Calculated properties

Task: estimate the PBEsol ΔSCF on r²SCAN+rVV10 geometries result for an F atom (bonded to C; one of 3 alike) of intact adsorbed CF3COOH on pristine p(2×2)-reconstructed Ge(100) with buckled dimers (adsorbed at an areal density of 0.78/nm²).
Answer: E_B(F 1s) (adsorbate-free surface E_vac = 0, calibrated to one experimental line) 692.31 eV

Q: What does ωB97X-D3(BJ) give for the reactant complex of the gas-phase ligand exchange MoO2F2 + Al(N(CH3)2)3 → MoO2(N(CH3)2)F + Al(N(CH3)2)2F (2S+1 = 1)?
A: The entropy minus the summed entropies of the isolated reactants, all at 1 bar and 298 K is -191.1 J/(mol K), the oxygen–aluminum interatomic distance for the additional bond joining the reactants is 1.86 Å, the Mayer bond order for the additional inter-reactant O-Al bond is 0.65 and the Hirshfeld partial charge summed over the first reactant's atoms is -0.08 e.

Task: estimate the binary-encounter-Bethe (BEB) theory on Hartree-Fock orbitals with an ωB97M-V threshold result for gaseous YCl2(NMe2) (name: dichloro(dimethylamido)yttrium) (remark: not checked against measurements).
Answer: total ionisation cross section σ_ion for 10 eV electrons 0.256 Å², total ionisation cross section σ_ion for 12 eV electrons 0.623 Å², total ionisation cross section σ_ion for 15 eV electrons 2.80 Å², total ionisation cross section σ_ion for 20 eV electrons 6.96 Å², total ionisation cross section σ_ion for 30 eV electrons 12.5 Å² and total ionisation cross section σ_ion for 50 eV electrons 17.0 Å²

Q: What does r²SCAN on HSE06 geometries give for As on Si's site next to S on Si's site in diamond cubic Si in Fd-3m (charge 0, spin 1/2, about Cs symmetry, nucleus: Si with 4 Si at 2.35 to 2.37 Å, 3.75 Å from the atom with the most spin, mean of 2 alike) (remark: the cell is far too small for this state)?
A: The net spin within the atom's Voronoi cell is 0.014 electrons.

Q: What does HSE06 hybrid DFT give for C on O's site next to P on Si's site in α-quartz SiO2 in P3221 (net spin 2 μB at charge +1 and 1 μB at charge 0) (remark: such energies were too low in their lab check)?
A: The vertical emission energy for radiative capture of an electron by the defect in charge state +1 is 3.21 eV, the vertical photoionisation energy for electron release from charge state 0 is 5.92 eV, the vertical optical emission energy, defect to valence band, charge 0 before capture is 1.91 eV and the vertical excitation energy from the VBM to the defect level, initial charge state +1 is 4.62 eV.

Q: What does ωB97X-D3(BJ) give for the vapor-phase conversion of RuF5 and AlI3 into RuF4I and AlFI2 by exchange of ligands?
A: The ΔS_r(T = 298 K, P = 1 bar) is 11.7 J/(mol K) and the reaction zero-point energy change ΔE_ZPE is -0.5 kJ/mol.

Task: estimate the r2SCAN meta-GGA result for an H atom (neighbours In at 1.75 Å (which has 4 O), In at 2.21 Å (4 O); nearest O at 2.79 and 2.85 Å) at an O vacancy holding one H (charge -1; as H on metal; the missing O was bonded to 4 In; nearest metals In at 1.9 Å, In at 2.0 Å, In at 2.3 Å, In at 2.9 Å and Zn at 3.7 Å) in amorphous indium zinc oxide with an atomic In:Zn ratio of 5:1 (remark: such values missed their lab check, which had only other elements; a learned potential made the glass; it may ionize in a larger cell; metals trap two of the electrons, and in HSE06 such forms are almost never as stable as charge +1).
Answer: ²H quadrupole coupling constant C_Q 0.053 MHz and η_Q 0.29

Q: What does HISS give for a C dangling-bond center (C occupying an outermost-layer Si site, three back bonds to C) near the interface in model 4 of SiO2 on the (0001) and (000-1) faces of 4H-SiC (0.9 Å into the 4H-SiC from interface 1, the Si face, (0001), of 4H-SiC against SiO2, total charge 0, reaction: C-H + NH3 → C-NH2 + H2) (remark: one path at one site in one model; the bonds that change differ from those named; not checked against measurements)?
A: The E_a (forward) is 4.02 eV, the activation energy of the reverse reaction is 3.14 eV and the reaction energy ΔE_r (E_FS − E_IS) is 0.88 eV.

Q: What does ωB97M-V/SMD//B3LYP-D4 give for the second transition state in the aqueous cleavage of the Si-H bond of Si-H on the dimer of a nine-atom cage cut from Si(100) and capped with H (a cluster model of silicon) by NH2O⁻ (3 further explicit waters, etchant at 1 mol/L, associative path; at this point: Si-H breaks and H transfer)?
A: The Wiberg bond order between the central Si and the leaving H is 0.04, the IAO net charge q(Si) of the central atom is 0.53 e and the intrinsic atomic orbital (IAO) charge of the departing hydrogen is -0.40 e.

Q: What does G0W0@ωB97X-D3(BJ)//ωB97X-D3(BJ) give for gaseous Pd(CO)4 (name: tetracarbonylpalladium) (remark: not checked against measurements)?
A: The negative of the energy of occupied level 7 relative to vacuum, counted from the highest, degenerate levels grouped is 35.4 eV.

Q: What does RPBE on rescaled PBEsol geometries give for the Pd impurity on the (111) surface of Cu in Fm-3m ((557) vicinal, no reconstruction, ⟨110⟩/{100} steps, terrace width 12.4 Å, Pd–Pd separation 7.6 Å parallel to the step, energy zero: Pd_Cu in the surface layer at mid-terrace) (remark: not checked against measurements)?
A: The site energy for substitution of a step-edge Cu atom is 0.04 eV, the site energy for substitution of a top-layer Cu atom at the foot of the step is -0.03 eV, the site energy as a step-attached adatom (extra Cu atom referenced to the bulk) is 0.35 eV and the site energy of the solute adsorbed on the terrace, with a bulk reservoir for the extra copper atom is 1.03 eV.

Q: What does harmonic transition-state theory on optB88-vdW//rev-vdW-DF2 give for the reaction SiH3CH3* → SiH2CH3* + H* on Si-terminated NbSi2(10-12) precovered with 5.2 I per nm² (1.53 nm² cell) (remark: the same calculation in rev-vdW-DF2 missed its lab check on clean surfaces' barriers; the surface itself rearranges; an adsorbed state may be short-lived; the layer rearranges into a higher form than its reference, and a lower one may exist)?
A: The log10(k_f/s⁻¹) at 200 °C is 9.3, the log10(k_f/s⁻¹) at 300 °C is 9.5 and the log10(k_f/s⁻¹) at 400 °C is 9.7.

Q: What does HISS give for the complex formed by Ta substituting for Hf and the H interstitial in monoclinic HfO2 (net magnetization 0 μB (q = 0), 1 μB (q = -1)) (remark: this method missed its lab check)?
A: The trap level E_t − E_v (0/-1) is 5.56 eV and the trap depth E_c − E_t (0/-1) is 1.02 eV.

Task: estimate the HSE06 on r²SCAN geometries result for a Ga atom (bonded to 4 O; 1.82 Å from the defect) at an O vacancy (charge +2; the missing O was bonded to 2 Ga and 2 Zn; nearest metals Ga at 1.8 Å, Ga at 2.0 Å, Zn at 2.1 Å, Zn at 2.6 Å and Zn at 3.4 Å) in amorphous gallium zinc oxide with an atomic Ga:Zn ratio of 1:1 (remark: such values missed their lab check; a learned potential made the glass).
Answer: NQCC C_Q for Ga-71 12.8 MHz

Task: estimate the rev-vdW-DF2 result for the reaction Co(iPr-dad)* → Co* + iPr-dad* on Co/Si-terminated CoSi2(110) (iPr-dad: 1,4-diisopropyl-1,4-diazabutadiene) (remark: this method missed its lab check; no saddle was found on the path).
Answer: maximum energy along the proposed reaction path, relative to the adsorbed reactant 0.50 eV

Task: estimate the ωB97M-V//r²SCAN+rVV10 result for the ligand transfer F* + SiCl4 → Cl* + SiFCl3, which hands Cl to a top Al atom (originally bonded to 5 F) on α-AlF3(11-20) (1.39 nm² cell) (remark: r2SCAN+rVV10 missed its lab check on barriers; a more strongly bound state lies off this path).
Answer: effective barrier including desorption, defined as the largest rise from any state to a later state 0.57 eV

Task: estimate the PBEsol on HSE06 geometries result for the complex formed by F substituting for O and La substituting for Hf in ordered Hf0.5Zr0.5O2 in Pc (polar orthorhombic phase, Hf and Zr in alternate (001) planes, charge +1, spin 1/2, on the O site with 1 Hf and 2 Zr at a mean 2.11 Å, about C1 symmetry, nucleus: O with 2 Hf at 2.03 to 2.15 Å and 1 Zr at 2.16 Å, 4.55 Å from the atom with the most spin) (remark: a lower, rearranged state exists).
Answer: isotropic hyperfine parameter a for ¹⁷O -2.50 MHz, anisotropic ¹⁷O hyperfine coupling constant b (A∥ = a + 2b) -6.37 MHz, ¹⁷O quadrupolar coupling constant C_Q 1.00 MHz and net spin within the atom's Voronoi cell 0.040 electrons

Q: What does DFT (PBEsol) give for TaAl3 in I4/mmm (D0₂₂ lattice under isotropic (hydrostatic) tension)?
A: The σ_hyd (tensile, mean linear strain 0.8%) is 3.16 GPa, the σ_hyd (tensile, mean linear strain 2%) is 7.30 GPa, the σ_hyd (tensile, mean linear strain 4%) is 12.8 GPa, the σ_hyd (tensile, mean linear strain 6%) is 16.9 GPa, the σ_hyd (tensile, mean linear strain 8%) is 19.8 GPa and the σ_hyd (tensile, mean linear strain 10%) is 21.7 GPa.

Task: estimate the HSE06 hybrid DFT result for Cl on O's site in monoclinic ZrO2 in P21/c (on the 4e site with 3 Zr + 1 O neighbours at a mean 2.21 Å) (remark: a lower state may be missing; the host's gap may be too narrow; this method missed its lab check).
Answer: trap level E_t − E_v (+1/-1) 5.11 eV and trap depth E_c − E_t (+1/-1) 0.18 eV

Q: What does r2SCAN meta-GGA give for Mg at the Σ11 (332)[1-10] STGB of Al (fcc) (replacing Al, 2.67 solute atoms per nm²)?
A: The shortest magnesium-magnesium distance is 2.82 Å, the closest Mg-Al approach is 2.91 Å and the solute-induced expansion normal to the boundary (relative to the clean boundary) is 0.07 Å.

Task: estimate the r2SCAN meta-GGA result for an O atom (bonded to 3 Ga; 2.34 Å from the defect) at interstitial H (charge -1; as a hydroxyl; nearest metals Ga at 2.3 Å, Ga at 2.7 Å, Ga at 2.7 Å, Ga at 2.7 Å and In at 2.8 Å) in amorphous In-Ga oxide (In:Ga = 1:5) (remark: not checked against measurements; a learned potential made the glass; metals trap two of the electrons, and in HSE06 such forms are almost never as stable as charge +1; includes a lasting rearrangement of the glass; without the cell's charged background, about 0.2 eV higher per unit of positive charge; with the core hole its sign may differ).
Answer: initial-state O 1s core-level shift (CLS) from the mean O binding energy in the defect-free film 0.32 eV and O 1s binding energy shift without final-state effects, relative to the same atom in the absence of the defect 0.02 eV

Task: estimate the r²SCAN molecular dynamics result for the nitrogen recoil atom in GaN in P63mc (wurtzite lattice, 4 Ga nearest neighbours, simulation cell of 192 atoms at 0 K, initial velocity at roughly 3° to [11-20] and 38° to the direction towards a bonded neighbour, along a line passing 0.2 Å from the N atom 3.2 Å in front, a single 15.7 eV recoil event).
Answer: potential energy relative to the perfect crystal at 26.91 fs 11.92 eV, potential energy relative to the perfect crystal at 38.41 fs 11.00 eV, potential energy relative to the perfect crystal at 59.07 fs 12.07 eV, potential energy relative to the perfect crystal at 88.78 fs 12.36 eV, potential energy relative to the perfect crystal at 130.89 fs 11.48 eV and potential energy relative to the perfect crystal at 195.81 fs 11.47 eV

Q: What does harmonic transition-state theory on RPBE//rev-vdW-DF2 give for the surface reaction SiH3Cl* → SiH3* + Cl* on silicon-terminated NiSi2(111) precovered with 5.2 CH2CHCH2/nm² (in-plane cell area 1.15 nm²) (remark: the layer has a lower arrangement that the search missed; the surface itself rearranges; the layer rearranges into a higher form than its reference, and a lower one may exist; the search may have missed a lower arrangement of the layer; only an estimate, as no saddle converged)?
A: The common logarithm of the reaction probability per surface collision from the gas phase at 300 °C, layer blocking not included is -32.7.

Q: What does r²SCAN+rVV10 give for polar orthorhombic Hf0.5Zr0.5O2 (space group Pca2_1) with 6.25% of the cations replaced by La and 3.12% of the anions replaced by Cl (zero external stress, one Hf15Zr15La2O62Cl2 SQS supercell, one domain, index 1 for the long axis and 3 for the polar axis, pointing along P relative to fluorite) (remark: not checked against measurements)?
A: The piezoelectric charge coefficient (d33) is -2.8 pm/V, the piezoelectric charge coefficient (d31) is -2.4 pm/V, the piezoelectric charge coefficient (d32) is -3.2 pm/V, the piezoelectric charge coefficient (d15) is -2.6 pm/V, the piezoelectric charge coefficient (d24) is 8.1 pm/V and the effective piezoelectric coefficient d33,f of a clamped film along c is -4.62 pm/V.